{"compound": "one Cl atom replacing one O atom in a-InGaZnO4 cooled at a rate of 270 K ps⁻¹", "system": "per-site values, averaged", "method": "HSE06", "remark": "a learned potential made the glass; not checked against measurements; the sites that gave a value needn't be typical", "reaction energy of filling the O vacancy (negative if favourable) (from ½Cl2, charge 0 when empty and +1 when filled, Fermi level at the conduction band minimum) [eV]": -1.72, "reaction energy of filling the O vacancy (negative if favourable) (from ½Cl2, charge +2 when empty and +1 when filled, Fermi level at the conduction band minimum) [eV]": -1.93}